Relaxed structures from a DFT study of the reaction AlCl3(g) → AlCl2* + Cl* (dissociative adsorption; AlCl2 goes to the N atom and Cl to the In atom) at two bonded surface atoms (bare In and bare N) on clean InN(10-10)

They can include metastable forms and reference structures, such as a clean host or a free molecule. Learned potentials proposed many of the starting structures, and made any amorphous part.

A slab (AlCl3H16In48N48), relaxed in r2SCAN+rVV10 with the first 48 atoms held:
116
Lattice="14.1508 0 0 0 11.4112 0 0 0 25" pbc="T T F"
H 0 5.147 6
H 3.538 5.147 6
H 7.075 5.147 6
H 10.613 5.147 6
H 0 10.852 6
H 3.538 10.852 6
H 7.075 10.852 6
H 10.613 10.852 6
H 0 2.487 6.701
H 3.538 2.487 6.701
H 7.075 2.487 6.701
H 10.613 2.487 6.701
H 0 8.193 6.701
H 3.538 8.193 6.701
H 7.075 8.193 6.701
H 10.613 8.193 6.701
In 0 0 7.658
In 3.538 0 7.658
In 7.075 0 7.658
In 10.613 0 7.658
N 0 2.165 7.658
N 3.538 2.165 7.658
N 7.075 2.165 7.658
N 10.613 2.165 7.658
In 0 5.706 7.658
In 3.538 5.706 7.658
In 7.075 5.706 7.658
In 10.613 5.706 7.658
N 0 7.87 7.658
N 3.538 7.87 7.658
N 7.075 7.87 7.658
N 10.613 7.87 7.658
In 1.769 2.853 8.68
In 5.307 2.853 8.68
In 8.844 2.853 8.68
In 12.382 2.853 8.68
N 1.769 5.018 8.68
N 5.307 5.018 8.68
N 8.844 5.018 8.68
N 12.382 5.018 8.68
In 1.769 8.558 8.68
In 5.307 8.558 8.68
In 8.844 8.558 8.68
In 12.382 8.558 8.68
N 1.769 10.723 8.68
N 5.307 10.723 8.68
N 8.844 10.723 8.68
N 12.382 10.723 8.68
N 1.766 2.133 10.702
N 5.31 2.131 10.702
N 8.836 2.135 10.712
N 12.383 2.131 10.707
In 1.772 5.658 10.733
In 5.31 5.669 10.719
In 8.85 5.659 10.732
In 12.393 5.657 10.735
N 1.771 7.836 10.7
N 5.312 7.842 10.701
N 8.826 7.84 10.715
N 12.38 7.837 10.706
In 1.762 11.364 10.734
In 5.308 11.363 10.733
In 8.843 11.362 10.738
In 12.381 11.36 10.738
In 0.002 2.844 11.706
In 3.54 2.827 11.698
In 7.064 2.83 11.722
In 10.612 2.846 11.701
N 7.065 4.988 11.749
In 0.002 8.549 11.701
In 10.606 8.549 11.702
In 3.543 8.57 11.69
In 7.058 8.566 11.73
N 0.01 4.998 11.77
N 3.556 4.983 11.753
N 10.621 4.999 11.753
N 3.535 10.72 11.755
N 7.073 10.718 11.77
N 10.611 10.702 11.762
N 14.149 10.703 11.766
N 3.544 7.831 13.731
N 0.01 2.112 13.793
N 3.527 2.115 13.772
N 7.049 2.116 13.822
N 10.612 2.105 13.782
In 3.515 5.692 13.806
In 7.139 5.692 13.802
N 0 7.814 13.785
N 7.039 7.837 13.818
N 10.607 7.82 13.787
In 0.016 5.661 13.889
In 10.643 5.664 13.867
In 7.056 11.348 13.896
In 0.004 11.363 13.886
In 3.538 11.354 13.876
In 10.61 11.359 13.879
In 1.773 2.995 14.576
In 8.845 2.978 14.561
In 12.382 2.983 14.555
In 1.781 8.682 14.553
In 8.833 8.691 14.574
In 12.382 8.7 14.554
In 5.268 2.877 14.663
In 5.262 8.666 14.704
N 1.803 5.023 14.819
N 5.345 5.013 14.78
N 8.863 5.002 14.752
N 12.399 5.005 14.818
N 1.77 10.705 14.814
N 5.292 10.717 14.835
N 8.84 10.717 14.815
N 12.381 10.721 14.817
Al 5.338 5.303 16.58
Cl 4.355 7.255 16.946
Cl 4.391 3.367 17.209
Cl 7.146 5.426 17.658

A slab (AlCl3H16In48N48), relaxed in r2SCAN+rVV10 with the first 48 atoms held:
116
Lattice="14.1508 0 0 0 11.4112 0 0 0 25" pbc="T T F"
H 0 5.147 6
H 3.538 5.147 6
H 7.075 5.147 6
H 10.613 5.147 6
H 0 10.852 6
H 3.538 10.852 6
H 7.075 10.852 6
H 10.613 10.852 6
H 0 2.487 6.701
H 3.538 2.487 6.701
H 7.075 2.487 6.701
H 10.613 2.487 6.701
H 0 8.193 6.701
H 3.538 8.193 6.701
H 7.075 8.193 6.701
H 10.613 8.193 6.701
In 0 0 7.658
In 3.538 0 7.658
In 7.075 0 7.658
In 10.613 0 7.658
N 0 2.165 7.658
N 3.538 2.165 7.658
N 7.075 2.165 7.658
N 10.613 2.165 7.658
In 0 5.706 7.658
In 3.538 5.706 7.658
In 7.075 5.706 7.658
In 10.613 5.706 7.658
N 0 7.87 7.658
N 3.538 7.87 7.658
N 7.075 7.87 7.658
N 10.613 7.87 7.658
In 1.769 2.853 8.68
In 5.307 2.853 8.68
In 8.844 2.853 8.68
In 12.382 2.853 8.68
N 1.769 5.018 8.68
N 5.307 5.018 8.68
N 8.844 5.018 8.68
N 12.382 5.018 8.68
In 1.769 8.558 8.68
In 5.307 8.558 8.68
In 8.844 8.558 8.68
In 12.382 8.558 8.68
N 1.769 10.723 8.68
N 5.307 10.723 8.68
N 8.844 10.723 8.68
N 12.382 10.723 8.68
N 1.738 2.121 10.691
N 5.338 2.121 10.691
N 8.836 2.141 10.719
N 12.39 2.141 10.719
In 1.706 5.685 10.68
In 5.37 5.685 10.68
N 8.828 7.838 10.716
N 12.399 7.838 10.716
N 1.774 7.853 10.709
N 5.301 7.853 10.709
In 1.745 11.357 10.73
In 5.331 11.358 10.73
In 8.842 11.36 10.743
In 12.384 11.36 10.743
In 8.832 5.657 10.766
In 12.393 5.657 10.766
N 3.538 4.898 11.483
In 3.538 2.75 11.653
In 0.007 2.851 11.729
In 7.068 2.851 11.729
In 10.613 2.851 11.708
In 10.613 8.543 11.708
In 3.538 8.634 11.703
N 3.538 10.766 11.738
N 0.031 5.011 11.848
N 7.044 5.011 11.848
N 10.613 5.006 11.791
In 0.019 8.552 11.752
In 7.057 8.552 11.752
N 7.081 10.71 11.781
N 10.613 10.701 11.762
N 14.145 10.71 11.781
In 3.538 5.778 13.348
N 3.538 2.072 13.735
N 3.538 7.87 13.725
N 0.051 2.141 13.835
N 7.024 2.142 13.835
N 10.613 2.125 13.797
N 0.035 7.829 13.823
N 7.041 7.829 13.822
N 10.613 7.824 13.805
In 10.613 5.669 13.917
In 3.538 11.308 13.888
In 0.043 11.356 13.907
In 7.032 11.357 13.907
In 10.613 11.368 13.879
In 0.084 5.696 13.982
In 6.991 5.696 13.982
In 1.842 2.972 14.585
In 5.233 2.972 14.586
In 8.833 2.988 14.567
In 12.393 2.988 14.567
In 8.827 8.704 14.562
In 12.399 8.704 14.562
N 2.063 5.047 14.769
N 5.014 5.048 14.768
N 8.801 5.014 14.825
N 12.426 5.014 14.825
In 1.8 8.625 14.786
In 5.277 8.626 14.786
N 1.783 10.688 14.839
N 5.292 10.689 14.839
N 8.836 10.733 14.799
N 12.39 10.732 14.799
Al 3.538 5.48 16.027
Cl 1.964 7.155 16.887
Cl 5.116 7.156 16.887
Cl 3.542 3.681 17.291

A slab (AlCl3H16In48N48), relaxed in r2SCAN+rVV10 with the first 48 atoms held:
116
Lattice="14.1508 0 0 0 11.4112 0 0 0 25" pbc="T T F"
H 0 5.147 6
H 3.538 5.147 6
H 7.075 5.147 6
H 10.613 5.147 6
H 0 10.852 6
H 3.538 10.852 6
H 7.075 10.852 6
H 10.613 10.852 6
H 0 2.487 6.701
H 3.538 2.487 6.701
H 7.075 2.487 6.701
H 10.613 2.487 6.701
H 0 8.193 6.701
H 3.538 8.193 6.701
H 7.075 8.193 6.701
H 10.613 8.193 6.701
In 0 0 7.658
In 3.538 0 7.658
In 7.075 0 7.658
In 10.613 0 7.658
N 0 2.165 7.658
N 3.538 2.165 7.658
N 7.075 2.165 7.658
N 10.613 2.165 7.658
In 0 5.706 7.658
In 3.538 5.706 7.658
In 7.075 5.706 7.658
In 10.613 5.706 7.658
N 0 7.87 7.658
N 3.538 7.87 7.658
N 7.075 7.87 7.658
N 10.613 7.87 7.658
In 1.769 2.853 8.68
In 5.307 2.853 8.68
In 8.844 2.853 8.68
In 12.382 2.853 8.68
N 1.769 5.018 8.68
N 5.307 5.018 8.68
N 8.844 5.018 8.68
N 12.382 5.018 8.68
In 1.769 8.558 8.68
In 5.307 8.558 8.68
In 8.844 8.558 8.68
In 12.382 8.558 8.68
N 1.769 10.723 8.68
N 5.307 10.723 8.68
N 8.844 10.723 8.68
N 12.382 10.723 8.68
N 1.766 2.133 10.702
N 5.31 2.131 10.702
N 8.836 2.135 10.712
N 12.383 2.131 10.707
In 1.772 5.659 10.733
In 5.31 5.669 10.719
In 8.85 5.659 10.732
In 12.392 5.657 10.735
N 1.771 7.836 10.7
N 5.312 7.842 10.701
N 8.826 7.84 10.715
N 12.38 7.837 10.706
In 1.762 11.364 10.734
In 5.308 11.363 10.733
In 8.843 11.362 10.738
In 12.381 11.36 10.738
In 0.002 2.844 11.706
In 3.539 2.827 11.697
In 7.065 2.83 11.721
In 10.612 2.846 11.701
N 7.065 4.988 11.75
In 0.002 8.55 11.701
In 10.606 8.549 11.701
In 3.544 8.569 11.69
In 7.058 8.566 11.73
N 0.01 4.998 11.769
N 3.556 4.984 11.753
N 10.621 4.999 11.753
N -0.001 10.704 11.766
N 3.535 10.719 11.754
N 7.073 10.718 11.77
N 10.612 10.703 11.763
N 3.544 7.831 13.733
N 0.011 2.112 13.794
N 3.525 2.115 13.769
N 7.05 2.117 13.822
N 10.611 2.107 13.784
In 3.515 5.692 13.806
In 7.137 5.692 13.803
N 0 7.815 13.784
N 7.039 7.836 13.818
N 10.608 7.821 13.786
In 0.016 5.662 13.888
In 10.643 5.665 13.867
In 7.057 11.348 13.896
In 0.005 11.364 13.886
In 3.537 11.353 13.875
In 10.61 11.361 13.88
In 1.774 2.997 14.578
In 8.844 2.982 14.562
In 12.383 2.984 14.554
In 1.781 8.683 14.553
In 8.834 8.691 14.573
In 12.383 8.701 14.553
In 5.267 2.874 14.66
In 5.263 8.667 14.704
N 1.802 5.025 14.819
N 5.345 5.009 14.782
N 8.863 5.006 14.755
N 12.399 5.006 14.818
N 1.771 10.706 14.815
N 5.293 10.718 14.834
N 8.841 10.716 14.814
N 12.382 10.722 14.817
Al 5.332 5.289 16.582
Cl 4.38 7.257 16.951
Cl 4.349 3.363 17.194
Cl 7.136 5.363 17.673

A slab (AlCl3H16In48N48), relaxed in r2SCAN+rVV10 with the first 48 atoms held:
116
Lattice="14.1508 0 0 0 11.4112 0 0 0 25" pbc="T T F"
H 0 5.147 6
H 3.538 5.147 6
H 7.075 5.147 6
H 10.613 5.147 6
H 0 10.852 6
H 3.538 10.852 6
H 7.075 10.852 6
H 10.613 10.852 6
H 0 2.487 6.701
H 3.538 2.487 6.701
H 7.075 2.487 6.701
H 10.613 2.487 6.701
H 0 8.193 6.701
H 3.538 8.193 6.701
H 7.075 8.193 6.701
H 10.613 8.193 6.701
In 0 0 7.658
In 3.538 0 7.658
In 7.075 0 7.658
In 10.613 0 7.658
N 0 2.165 7.658
N 3.538 2.165 7.658
N 7.075 2.165 7.658
N 10.613 2.165 7.658
In 0 5.706 7.658
In 3.538 5.706 7.658
In 7.075 5.706 7.658
In 10.613 5.706 7.658
N 0 7.87 7.658
N 3.538 7.87 7.658
N 7.075 7.87 7.658
N 10.613 7.87 7.658
In 1.769 2.853 8.68
In 5.307 2.853 8.68
In 8.844 2.853 8.68
In 12.382 2.853 8.68
N 1.769 5.018 8.68
N 5.307 5.018 8.68
N 8.844 5.018 8.68
N 12.382 5.018 8.68
In 1.769 8.558 8.68
In 5.307 8.558 8.68
In 8.844 8.558 8.68
In 12.382 8.558 8.68
N 1.769 10.723 8.68
N 5.307 10.723 8.68
N 8.844 10.723 8.68
N 12.382 10.723 8.68
N 1.766 2.133 10.702
N 5.31 2.131 10.702
N 8.835 2.135 10.712
N 12.382 2.131 10.707
In 1.772 5.658 10.733
In 5.309 5.669 10.719
In 8.85 5.659 10.732
In 12.393 5.657 10.735
N 1.771 7.835 10.7
N 5.312 7.842 10.701
N 8.826 7.84 10.714
N 12.38 7.837 10.706
In 1.762 11.364 10.734
In 5.307 11.363 10.733
In 8.843 11.363 10.737
In 12.381 11.36 10.738
In 0.002 2.843 11.706
In 3.54 2.827 11.699
In 7.064 2.83 11.723
In 10.611 2.845 11.701
N 7.065 4.987 11.747
In 0.002 8.548 11.701
In 10.606 8.548 11.702
In 3.544 8.569 11.69
In 7.058 8.567 11.729
N 0.01 4.997 11.769
N 3.556 4.983 11.752
N 10.621 4.998 11.752
N 3.535 10.72 11.755
N 7.074 10.718 11.77
N 10.611 10.702 11.762
N 14.149 10.702 11.766
N 3.544 7.83 13.732
N 0.01 2.111 13.791
N 3.526 2.115 13.772
N 7.049 2.117 13.824
N 10.61 2.104 13.782
In 3.515 5.692 13.806
In 7.138 5.692 13.8
N -0.001 7.814 13.785
N 7.039 7.836 13.816
N 10.609 7.82 13.787
In 0.015 5.66 13.888
In 10.644 5.664 13.866
In 7.056 11.348 13.897
In 0.005 11.363 13.885
In 3.537 11.353 13.876
In 10.609 11.359 13.88
In 1.772 2.996 14.577
In 8.845 2.979 14.566
In 12.381 2.981 14.554
In 1.781 8.681 14.551
In 8.834 8.688 14.574
In 12.383 8.702 14.555
In 5.268 2.876 14.665
N 8.863 5.004 14.748
In 5.263 8.664 14.705
N 1.803 5.023 14.817
N 5.345 5.012 14.779
N 12.399 5.003 14.817
N 1.77 10.703 14.812
N 5.293 10.716 14.834
N 8.84 10.714 14.814
N 12.381 10.723 14.818
Al 5.35 5.301 16.579
Cl 4.388 7.264 16.957
Cl 4.397 3.369 17.212
Cl 7.169 5.399 17.642

A slab (AlCl3H16In48N48), relaxed in r2SCAN+rVV10 with the first 48 atoms held:
116
Lattice="14.1508 0 0 0 11.4112 0 0 0 25" pbc="T T F"
H 0 5.147 6
H 3.538 5.147 6
H 7.075 5.147 6
H 10.613 5.147 6
H 0 10.852 6
H 3.538 10.852 6
H 7.075 10.852 6
H 10.613 10.852 6
H 0 2.487 6.701
H 3.538 2.487 6.701
H 7.075 2.487 6.701
H 10.613 2.487 6.701
H 0 8.193 6.701
H 3.538 8.193 6.701
H 7.075 8.193 6.701
H 10.613 8.193 6.701
In 0 0 7.658
In 3.538 0 7.658
In 7.075 0 7.658
In 10.613 0 7.658
N 0 2.165 7.658
N 3.538 2.165 7.658
N 7.075 2.165 7.658
N 10.613 2.165 7.658
In 0 5.706 7.658
In 3.538 5.706 7.658
In 7.075 5.706 7.658
In 10.613 5.706 7.658
N 0 7.87 7.658
N 3.538 7.87 7.658
N 7.075 7.87 7.658
N 10.613 7.87 7.658
In 1.769 2.853 8.68
In 5.307 2.853 8.68
In 8.844 2.853 8.68
In 12.382 2.853 8.68
N 1.769 5.018 8.68
N 5.307 5.018 8.68
N 8.844 5.018 8.68
N 12.382 5.018 8.68
In 1.769 8.558 8.68
In 5.307 8.558 8.68
In 8.844 8.558 8.68
In 12.382 8.558 8.68
N 1.769 10.723 8.68
N 5.307 10.723 8.68
N 8.844 10.723 8.68
N 12.382 10.723 8.68
N 1.787 2.134 10.714
N 5.301 2.136 10.701
N 8.842 2.13 10.701
N 12.384 2.131 10.706
In 1.77 5.656 10.738
In 5.306 5.657 10.733
In 8.851 5.658 10.734
In 12.383 5.655 10.738
N 1.777 7.84 10.712
N 5.303 7.836 10.702
N 8.848 7.838 10.701
N 12.381 7.837 10.708
In 1.764 11.365 10.732
In 5.303 11.374 10.719
In 8.842 11.364 10.733
In 12.372 11.363 10.735
In 0.006 2.844 11.701
In 10.611 2.845 11.701
In 3.555 2.859 11.73
In 7.069 2.862 11.691
In 3.548 8.536 11.721
In 7.075 8.532 11.695
In 10.611 8.549 11.708
In 0.002 8.551 11.702
N 0.002 4.997 11.763
N 3.54 5.011 11.77
N 7.078 5.012 11.753
N 10.615 4.998 11.767
N 3.548 10.694 11.751
N 7.057 10.689 11.753
N 10.603 10.703 11.768
N 14.144 10.704 11.753
N 7.067 2.123 13.735
N 0.004 2.114 13.785
N 3.574 2.129 13.817
N 10.614 2.109 13.783
N 0.003 7.812 13.785
N 3.561 7.82 13.822
N 7.091 7.817 13.765
N 10.6 7.818 13.796
In 3.478 11.396 13.806
In 7.097 11.395 13.807
In 3.554 5.641 13.895
In 7.078 5.645 13.874
In 0.004 5.655 13.881
In 10.607 5.658 13.887
In 10.598 11.367 13.886
In 14.12 11.37 13.866
In 1.778 2.984 14.571
In 8.833 2.974 14.553
In 12.381 2.996 14.553
In 1.77 8.689 14.565
In 8.837 8.704 14.581
In 12.38 8.688 14.555
In 5.348 2.962 14.704
In 5.348 8.572 14.653
N 1.772 5.009 14.814
N 5.32 5.013 14.832
N 8.843 4.997 14.815
N 12.382 5.017 14.817
N 1.75 10.714 14.757
N 5.269 10.706 14.783
N 8.812 10.733 14.819
N 12.365 10.711 14.817
Al 5.292 10.972 16.585
Cl 6.202 1.547 16.958
Cl 6.325 9.066 17.176
Cl 3.497 10.982 17.693
